1. Co5Zr (space group P6/mmm): HSE06 (remark: doubtful; without LO-TO splitting) highest phonon wavenumber at q = 0 (without LO–TO splitting) 337 cm^-1
2. HgZn3S4 (space group P3m1), -2% biaxial strain in the (0001) plane: r²SCAN (remark: without LO-TO splitting) highest phonon wavenumber at q = 0 (without LO–TO splitting) 349 cm^-1
3. oxammite (C2H10N2O5): rVV10 (remark: without LO-TO splitting) highest phonon wavenumber at q = 0 (without LO–TO splitting) 3220 cm^-1
4. CdHgZn4Te6 (space group P3m1): Stillinger-Weber (force field) (remark: without LO-TO splitting) highest phonon wavenumber at q = 0 (without LO–TO splitting) 273 cm^-1
5. Li3N (lithium nitride) (space group P6/mmm), (0001) biaxial strain, ε = +1%: AM05 (remark: without LO-TO splitting) highest phonon wavenumber at q = 0 (without LO–TO splitting) 676 cm^-1
6. Ba2TlNbO6 (space group C2/m): MACE-MPA-0 (machine-learned potential) (remark: without LO-TO splitting) highest phonon wavenumber at q = 0 (without LO–TO splitting) 688 cm^-1
7. Bi2NiLa (space group P4/nmm): MACE-MPA-0 (machine-learned potential) (remark: without LO-TO splitting) highest phonon wavenumber at q = 0 (without LO–TO splitting) 138 cm^-1
8. Mg5SSeTe3 (space group R3m): MACE-MPA-0 (machine-learned potential) (remark: without LO-TO splitting) highest phonon wavenumber at q = 0 (without LO–TO splitting) 339 cm^-1